Calculated properties

NbO<sub>2</sub> (niobium(IV) oxide) [P2<sub>1</sub>/c] by r²SCAN → ρ<sub>0λ</sub> 21.8 10⁻¹⁶ Ω m², minimum ρλ over the transport axes 17.4 10⁻¹⁶ Ω m², product of bulk resistivity and mean free path along the least favourable axis 32.8 10⁻¹⁶ Ω m², current spin polarization P (majority minus minority) 0.00 %